{"compound": "K2Se (110) [Fm-3m]/CuGaSe2 (110) [I-42d] interface", "method": "r2SCAN+rVV10 with HSE06 band edges", "valence offset (film less substrate) [eV]": -1.01, "conduction offset (film less substrate) [eV]": 0.589}
{"compound": "AlSb (110) [F-43m]/BaCeO3 (001) [Pnma] interface", "method": "r2SCAN+rVV10 with HSE06 band edges", "valence offset (film less substrate) [eV]": 2.92, "conduction offset (film less substrate) [eV]": 0.572}
{"compound": "InSe (0001) [P6_3/mmc]/Rb2PtCl6 (111) [Fm-3m] interface", "method": "r2SCAN+rVV10 with HSE06 band edges", "valence offset (film less substrate) [eV]": 1.91, "conduction offset (film less substrate) [eV]": 0.0122}
{"compound": "P63/mmc WSe2(0001) on I41/amd BaCu2O2(100)", "method": "r2SCAN+rVV10 with HSE06 band edges", "valence offset (film less substrate) [eV]": -0.385, "conduction offset (film less substrate) [eV]": -1.55}
{"compound": "Te2SO7 (110) [Pmn2_1]/AgScSe2 (10-12) [P-3m1] interface", "method": "r2SCAN+rVV10 with HSE06 band edges", "valence offset (film less substrate) [eV]": -2.76, "conduction offset (film less substrate) [eV]": 0.710}
{"compound": "SrTa2O6 (101) [Pnma]/BaSe3 (100) [P-42_1m] interface", "method": "r2SCAN+rVV10 with HSE06 band edges", "valence offset (film less substrate) [eV]": -2.46, "conduction offset (film less substrate) [eV]": 0.490}
{"compound": "Ba2SnO4 (001) [I4/mmm]/ZrSiO4 (110) [I4_1/amd] interface", "method": "r2SCAN+rVV10 with HSE06 band edges", "valence offset (film less substrate) [eV]": 1.49, "conduction offset (film less substrate) [eV]": -0.577}
{"compound": "HfGeTe4 (010) [Cmc2_1]/TiO2 (112) [I4_1/amd] interface", "method": "r2SCAN+rVV10 with HSE06 band edges", "valence offset (film less substrate) [eV]": 3.33, "conduction offset (film less substrate) [eV]": 0.385}
{"compound": "MgGeN2 (100) [Pna2_1]/Li2CN2 (101) [I4/mmm] interface", "method": "r2SCAN+rVV10 with HSE06 band edges", "valence offset (film less substrate) [eV]": 1.20, "conduction offset (film less substrate) [eV]": 0.450}
{"compound": "P21/c Ba3As14(010) on Cmc21 ZrGeTe4(010)", "method": "r2SCAN+rVV10 with HSE06 band edges", "valence offset (film less substrate) [eV]": -0.889, "conduction offset (film less substrate) [eV]": 0.231}
{"compound": "P4/nmm PbBrF(001) on Fd-3m Ge(110), fit 2", "method": "r2SCAN+rVV10 with HSE06 band edges", "valence offset (film less substrate) [eV]": -3.11, "conduction offset (film less substrate) [eV]": -0.519}
{"compound": "P-3m1 Ag2BaS2(10-11) on Pnnm RuSb2(010)", "method": "r2SCAN+rVV10 with HSE06 band edges", "valence offset (film less substrate) [eV]": -0.385, "conduction offset (film less substrate) [eV]": 1.08}
{"compound": "Imma Zn2SnO4(001) [spinel (100)] on P42/mnm GeO2(110)", "method": "r2SCAN+rVV10 with HSE06 band edges", "valence offset (film less substrate) [eV]": 0.846, "conduction offset (film less substrate) [eV]": -0.0883}
{"compound": "C2/m As2Te3(001) on Fm-3m Na2S(110)", "method": "r2SCAN+rVV10 with HSE06 band edges", "valence offset (film less substrate) [eV]": 1.41, "conduction offset (film less substrate) [eV]": -1.51}
{"compound": "Pnnm FeAs2(010) on Fd-3m Si(111), fit 4", "method": "r2SCAN+rVV10 with HSE06 band edges", "valence offset (film less substrate) [eV]": -0.273, "conduction offset (film less substrate) [eV]": -0.0650}
{"compound": "Aea2 Si2CN4(100) on Fm-3m CaO(100)", "method": "r2SCAN+rVV10 with HSE06 band edges", "valence offset (film less substrate) [eV]": 0.968, "conduction offset (film less substrate) [eV]": 1.42}
{"compound": "R-3m RbSmSe2(0001) on R-3c Al2O3(0001), fit 2", "method": "r2SCAN+rVV10 with HSE06 band edges", "remark": "4f levels left out", "valence offset (film less substrate) [eV]": 3.58, "conduction offset (film less substrate) [eV]": -2.10}
{"compound": "I4/mmm K2MgH4(001) on Fd-3m Ge(100), fit 2", "method": "r2SCAN+rVV10 with HSE06 band edges", "valence offset (film less substrate) [eV]": -0.754, "conduction offset (film less substrate) [eV]": 3.18}
{"compound": "Ag2GeS3 (100) [Cmc2_1]/HfO2 (11-1) [P2_1/c] interface", "method": "r2SCAN+rVV10 with HSE06 band edges", "valence offset (film less substrate) [eV]": 2.21, "conduction offset (film less substrate) [eV]": -1.84}
{"compound": "CaMg2As2 (0001) [P-3m1]/InP (111)B [F-43m] interface, lattice match 2", "method": "r2SCAN+rVV10 with HSE06 band edges", "valence offset (film less substrate) [eV]": 0.479, "conduction offset (film less substrate) [eV]": 0.940}
{"compound": "PdSe (100) [P4_2/mbc]/MoO3 (100) [Pnma] interface", "method": "r2SCAN+rVV10 with HSE06 band edges", "valence offset (film less substrate) [eV]": 2.34, "conduction offset (film less substrate) [eV]": 0.0425}
{"compound": "P42/mnm TiO2(100) on I41/amd ZrSiO4(110), fit 2", "method": "r2SCAN+rVV10 with HSE06 band edges", "valence offset (film less substrate) [eV]": 0.600, "conduction offset (film less substrate) [eV]": -2.52}
{"compound": "MgGeN2 (010) [Pna2_1]/WSe2 (0001) [P6_3/mmc] interface", "method": "r2SCAN+rVV10 with HSE06 band edges", "valence offset (film less substrate) [eV]": -1.26, "conduction offset (film less substrate) [eV]": 1.49}
{"compound": "Ag3PS4 (100) [Pmn2_1]/BAs (110) [F-43m] interface, lattice match 2", "method": "r2SCAN+rVV10 with HSE06 band edges", "valence offset (film less substrate) [eV]": -1.06, "conduction offset (film less substrate) [eV]": -0.522}
{"compound": "LuVO4 (110) [I4_1/amd]/Y6WO12 (01-12) [R-3] interface", "method": "r2SCAN+rVV10 with HSE06 band edges", "valence offset (film less substrate) [eV]": -0.741, "conduction offset (film less substrate) [eV]": -0.737}
{"compound": "SiO2 (10-10) [P3_221]/Li2O (111) [Fm-3m] interface", "method": "r2SCAN+rVV10 with HSE06 band edges", "valence offset (film less substrate) [eV]": -1.58, "conduction offset (film less substrate) [eV]": -0.378}
{"compound": "Nd2O2S (01-11) [P-3m1]/AlGaAs2 (100) [P-4m2] [zincblende (110)] interface, lattice match 2", "method": "r2SCAN+rVV10 with HSE06 band edges", "remark": "4f levels left out", "valence offset (film less substrate) [eV]": -2.48, "conduction offset (film less substrate) [eV]": -0.338}
{"compound": "SrCaSi (100) [Pnma]/Si (111) [Fd-3m] interface", "method": "r2SCAN+rVV10 with HSE06 band edges", "valence offset (film less substrate) [eV]": -0.160, "conduction offset (film less substrate) [eV]": -0.434}
{"compound": "SnF4 (001) [I4/mmm]/LaOF (001) [P4/nmm] interface", "method": "r2SCAN+rVV10 with HSE06 band edges", "valence offset (film less substrate) [eV]": -4.67, "conduction offset (film less substrate) [eV]": -5.52}
{"compound": "P-3m1 HfS2(0001) on R-3c TeO3(0001)", "method": "r2SCAN+rVV10 with HSE06 band edges", "valence offset (film less substrate) [eV]": 2.24, "conduction offset (film less substrate) [eV]": 0.937}
{"compound": "LaNbO4 (22-1) [C2/c]/NaLuS2 (0001) [R-3m] interface", "method": "r2SCAN+rVV10 with HSE06 band edges", "valence offset (film less substrate) [eV]": -3.19, "conduction offset (film less substrate) [eV]": -1.18}
{"compound": "LiBr (100) [Fm-3m]/BaSnO3 (100) [Pm-3m] interface", "method": "r2SCAN+rVV10 with HSE06 band edges", "valence offset (film less substrate) [eV]": 0.901, "conduction offset (film less substrate) [eV]": 4.45}